Computed values

Formula  Case  Method  Result
the first intermediate in the aqueous cleavage of the Sc-O bond of Sc(OH)2(H2O)-OSc(OH)2(H2O) (a cluster model of Sc2O3) by HF2⁻  3 further explicit waters, etchant at 1 mol/L, a path on which the metal first binds the new group; at this point: with the bond whole and a new group other than water on the metal  B3LYP-D4/C-PCM  d(Sc–O) for the bond to the leaving group 2.173 Å; Sc-F bond length (entering group) 1.966 Å; angle subtended at the central atom by the added group and the leaving group 174 °
gaseous Sc(OMe)3  -  PBE0-D3(BJ)  Sc-O bond length (central atom to ligand) 1.870 Å; central Sc atomic charge from intrinsic atomic orbitals 1.43 e; net atomic charge of the central scandium atom by Bader partitioning 2.10 e
transition state in the aqueous cleavage of the Sc-O bond of ScF2(H2O)-OSc(OH)2(H2O) (a cluster model of Sc2O3) by water  3 further explicit waters, in pure water, hydrolysis; at this point: Sc-O breaks  B3LYP-D4/C-PCM  d(Sc–O) for the bond to the leaving group 3.072 Å; modulus of the imaginary frequency ω_i 81 cm-1
intermediate formed during F⁻-induced Sc–O scission of the Sc2O3 model cluster Sc(OH)2(H2O)-OSc(OH)2(H2O) in water  3 further explicit waters, etchant at 1 mol/L, a path on which the metal first binds the new group; at this point: with the bond whole and a new group other than water on the metal  B3LYP-D4/C-PCM  d(Sc–O) for the bond to the leaving group 2.167 Å; Sc-F bond length (entering group) 1.976 Å; angle subtended at the central atom by the added group and the leaving group 173 °